First-principles data

SrTiO3 [Pm-3m, #221], cleavage along the (100) plane, cubic perovskite structure, cut between atomic planes 1.95 Å apart, with Sr and O outermost on one side and Ti and O on the other | r2SCAN (remark: in r2SCAN the structure is unstable, or nearly so, even before it's strained; on a k-mesh that may miss the band edges) | calculated band gap (at a rigid opening of 1.4 Å) 1.52 eV | calculated band gap (at a rigid opening of 1.9 Å) 1.53 eV | calculated band gap (at a rigid opening of 2.6 Å) 1.63 eV | calculated band gap (at a rigid opening of 3.6 Å) 1.70 eV